DFT results

At the MACE-MPA-0+D3(BJ) (machine-learned potential) level, Ga2TeSe [R3m] shows a lowest Γ-point phonon frequency excluding acoustic modes (imaginary reported as negative) of 51.17 1/cm.
At the GGA-PBEsol level, ThCu2Si2 [I4/mmm] shows a lowest Γ-point phonon frequency excluding acoustic modes (imaginary reported as negative) of 69.52 1/cm.
Experiment gives unstrained HfSiO4 (phase not stated) an electronic permittivity of 3.8. At the GGA-PBEsol level, HfSiO4 [F-43m] (-3.6% uniaxial strain along [111]) shows a lowest Γ-point phonon frequency excluding acoustic modes (imaginary reported as negative) of -46.11 1/cm and an average high-frequency dielectric constant of 2.246.
According to PET-OMAD-S (machine-learned potential), Ag3Al5 [P4/mmm] has a lowest Γ-point phonon frequency excluding acoustic modes (imaginary reported as negative) of 41.73 1/cm.
According to GGA-PBE, 2H-gallium phosphide (+1% equibiaxial strain in (0001)) has a lowest Γ-point phonon frequency excluding acoustic modes (imaginary reported as negative) of 77.48 1/cm.
At the RPBE level, indium phosphide (-3% equibiaxial strain in (001)) shows a lowest Γ-point phonon frequency excluding acoustic modes (imaginary reported as negative) of 282.8 1/cm.
At the MACE-MPA-0 (machine-learned potential) level, Al8P2Bi3Sb3 [P3m1] shows a lowest Γ-point phonon frequency excluding acoustic modes (imaginary reported as negative) of 21.49 1/cm.
At the GGA-PBE level, ordered Cd0.5Zn0.5S0.5Se0.5 [P3m1] (+1% equibiaxial strain in (0001)) shows a lowest Γ-point phonon frequency excluding acoustic modes (imaginary reported as negative) of 45.84 1/cm.
At the PBE+D3(BJ) level, SnZrS4 [P-3m1] shows a lowest Γ-point phonon frequency excluding acoustic modes (imaginary reported as negative) of 19.95 1/cm, an average high-frequency dielectric constant of 8.977 and an orientationally averaged refractive index in the long-wavelength limit of 2.996.
According to GGA-PBE, ordered Mo0.5W0.5O3 [P4/mmm] (+0.5% equibiaxial strain in (001)) has a lowest Γ-point phonon frequency excluding acoustic modes (imaginary reported as negative) of -407.9 1/cm.
At the GGA-PBEsol level, magnesium molybdate [Cmcm] shows a lowest Γ-point phonon frequency excluding acoustic modes (imaginary reported as negative) of 109.0 1/cm.
According to GGA-PBEsol, BaAlSiH [P3m1] (+2% equibiaxial strain in (10-10)) has a lowest Γ-point phonon frequency excluding acoustic modes (imaginary reported as negative) of 136.4 1/cm.
According to PBE+D4, BaInO2I [Cmcm] has a lowest Γ-point phonon frequency excluding acoustic modes (imaginary reported as negative) of 53.02 1/cm.
According to PET-OMat-S (machine-learned potential), LiSbTe2 [R-3m] has a lowest Γ-point phonon frequency excluding acoustic modes (imaginary reported as negative) of 36.20 1/cm.
According to GGA-PBEsol, wurtzite GaN [P63mc] has a lowest Γ-point phonon frequency excluding acoustic modes (imaginary reported as negative) of 138.1 1/cm.
At the MACE-MPA-0 (machine-learned potential) level, FeRhNi2 [Pmm2] shows a lowest Γ-point phonon frequency excluding acoustic modes (imaginary reported as negative) of 126.7 1/cm.